Computed values

Task: estimate the SCAN result for HfBaSb2O8 in P-3m1, trigonal (remark: doubtful).
Answer: harmonic mean of the directional hole effective masses 2.676 m₀